compound & case & functional & remark & E − E$_{polar}$ [meV per 4-atom cell] \\
\hline
SnS-type single-layer PbSnSeTe (top sublayer Sn + Te, bottom sublayer Pb + Se) & diagonally polarized form, fully relaxed & r2SCAN+rVV10 & not checked against measurements & 0.55 \\
Janus monolayer of SnS-type PbGeS$_2$ with the GeS half above and the PbS half below & polar distortion turned 90° onto the zigzag axis, polar-phase cell & r2SCAN+rVV10 & not checked against measurements & 208.79 \\